DFT results

According to DFT (PBEsol), antipolar orthorhombic (Pbca) HfO2 with Sr on 6.25% of the cation sites and compensating vacancies on 3.12% of the O sites (clamped to the polar phase's (111) plane at 0% biaxial strain, in its own lowest orientation, one quasi-random Hf30Sr2O62 cell) (remark: not checked against measurements) has an energy relative to the polar Pca21 film of -23.4 meV per formula unit.

According to r2SCAN meta-GGA, monoclinic (P21/c) ZrO2 with N on 3.12% of the anion sites and compensating vacancies on 1.56% of the O sites (clamped to the polar phase's (001) plane at +2% biaxial strain, in its own lowest orientation, Zr32O61N2 cell) (remark: not checked against measurements) has an energy relative to the polar Pca21 film of -88.1 meV per formula unit.

At the DFT (PBEsol) level, P42/nmc tetragonal HfO2, Sc on 12.5% of cation sites, compensating O vacancies on 3.12% of O sites (coherent with the (001) plane of the polar phase at 0% biaxial strain, in its own most stable orientation, one SQS supercell (Hf28Sc4O62)) (remark: the same calculation in r2SCAN+rVV10 missed its lab check; the tetragonal cell is distorted, and is tetragonal only on average) shows an energy relative to the polar Pca21 film of 13.6 meV per formula unit.

According to r2SCAN+rVV10, P42/nmc tetragonal ZrO2, La on 12.5% of cation sites, compensating O vacancies on 3.12% of O sites (coherent with the (001) plane of the polar phase at +2% biaxial strain, in its own most stable orientation, one SQS supercell (Zr28La4O62)) (remark: this method missed its lab check; the polar phase is strongly distorted; the tetragonal cell is distorted, and is tetragonal only on average) has an energy relative to the polar Pca21 film of -31.2 meV per formula unit.

At the DFT (PBEsol) level, P42/nmc tetragonal Hf0.5Zr0.5O2, Ba on 3.12% of cation sites, compensating O vacancies on 1.56% of O sites (coherent with the (001) plane of the polar phase at +1% biaxial strain, in its own most stable orientation, one SQS supercell (Zr16Hf15BaO63)) (remark: the same calculation in r2SCAN+rVV10 missed its lab check; the tetragonal cell is distorted, and is tetragonal only on average) shows an energy relative to the polar Pca21 film of 54.4 meV per formula unit.

At the DFT (PBEsol) level, tetragonal HfO2:Ti (P42/nmc, Ti at 12.5% of cations) (coherent with the (111) plane of the polar phase at 0% biaxial strain, in its own most stable orientation, one SQS supercell (Hf28Ti4O64)) (remark: the same calculation in r2SCAN+rVV10 missed its lab check; the tetragonal cell is distorted, and is tetragonal only on average) shows an energy relative to the polar Pca21 film of 28.7 meV per formula unit.

According to DFT (PBEsol), antipolar orthorhombic Pbca Hf0.5Zr0.5O2 with cation fractions of 6.25% lanthanum and 6.25% tantalum (coherent with the (001) plane of the polar phase at -2% biaxial strain, in its own most stable orientation, one SQS supercell (Hf14Zr14La2Ta2O64)) (remark: not checked against measurements) has an energy relative to the polar Pca21 film of -40.7 meV per formula unit.

According to r2SCAN+rVV10, polar orthorhombic (Pca21) ZrO2 (clamped to the polar phase's (101) plane at -1% biaxial strain, in its own lowest orientation) (remark: not checked against measurements) has an energy relative to the polar Pca21 film of 0.0 meV per formula unit.

According to HSE06 on r2SCAN+rVV10 geometries, Sr-doped antipolar orthorhombic Pbca Hf0.5Zr0.5O2 with 6.25% Sr on the cation sites and 3.12% charge-compensating O vacancies on the O sites (coherent with the (111) plane of the polar phase at -2% biaxial strain, in its own most stable orientation, one SQS supercell (Hf15Zr15Sr2O62)) (remark: not checked against measurements) has an energy relative to the polar Pca21 film of -24.0 meV per formula unit.

According to r2SCAN meta-GGA, polar orthorhombic (Pca21) ZrO2 with Zn on 3.12% of the cation sites and compensating vacancies on 1.56% of the O sites (clamped to the polar phase's (111) plane at -2% biaxial strain, in its own lowest orientation, one quasi-random Zr31ZnO63 cell) (remark: not checked against measurements) has an energy relative to the polar Pca21 film of 0.0 meV per formula unit.

At the DFT-LDA level, Er-doped antipolar orthorhombic Pbca ZrO2 with 6.25% Er on the cation sites and 1.56% charge-compensating O vacancies on the O sites (coherent with the (111) plane of the polar phase at 0% biaxial strain, in its own most stable orientation, one SQS supercell (Zr30Er2O63)) (remark: not checked against measurements) shows an energy relative to the polar Pca21 film of -8.7 meV per formula unit.

According to DFT (PBEsol), Pbcn-phase HfO2 with La substituting 6.25% of the cations, compensated by O vacancies at 1.56% of O sites (coherent with the (111) plane of the polar phase at +2% biaxial strain, in its own most stable orientation, one SQS supercell (Hf30La2O63)) (remark: not checked against measurements) has an energy relative to the polar Pca21 film of 43.4 meV per formula unit.

At the r2SCAN+rVV10 level, Ga-substituted polar orthorhombic Hf0.5Zr0.5O2 with Ga on 12.5% of cation sites and 3.12% of the O sites vacant to compensate it (coherent with the (111) plane of the polar phase at 0% biaxial strain, in its own most stable orientation, one SQS supercell (Hf14Zr14Ga4O62)) (remark: not checked against measurements) shows an energy relative to the polar Pca21 film of -2.2 meV per formula unit.

At the r2SCAN meta-GGA level, antipolar orthorhombic (Pbca) Hf0.5Zr0.5O2 (clamped to the polar phase's (011) plane at +3% biaxial strain, in its own lowest orientation, one quasi-random Hf16Zr16O64 cell) (remark: not checked against measurements) shows an energy relative to the polar Pca21 film of 14.1 meV per formula unit.

According to r2SCAN+rVV10, antipolar orthorhombic (Pbca) HfO2 with Ce on 12.5% of the cation sites (clamped to the polar phase's (111) plane at -2% biaxial strain, in its own lowest orientation, one quasi-random Hf28Ce4O64 cell) (remark: not checked against measurements) has an energy relative to the polar Pca21 film of -14.8 meV per formula unit.

According to DFT (PBEsol), polar orthorhombic (Pca21) Hf0.5Zr0.5O2 with Ce on 6.25% of the cation sites (coherent with the (001) plane of the polar phase at +3% biaxial strain, in its own most stable orientation, one SQS supercell (Hf15Zr15Ce2O64)) (remark: not checked against measurements) has an energy relative to the polar Pca21 film of -19.2 meV per formula unit.